Simulation summary

1. Si(001)-(2×1)-Cl surface, one P atom located just below the surface reaction site, reaction H2(g) + Cl* → H* + HCl(g) (exchange with a surface group; the two bonds swap partners) at a surface Si atom, 2.36 nm² cell: transition-state theory on rev-vdW-DF2//r2SCAN+rVV10 (remark: not checked against measurements) log10 of the rate of crossing the barrier in s⁻¹ (from the gas at 1 Torr, per free site, 400 °C) -10.1, log10 of the rate of crossing the barrier in s⁻¹ (from the gas at 1 Torr, per free site, 600 °C) -6.8, log10 of the rate of crossing the barrier in s⁻¹ (from the gas at 1 Torr, per free site, 800 °C) -4.7, log10 of the rate of crossing the barrier in s⁻¹ (from the gas at 1 Torr, per free site, 1000 °C) -3.3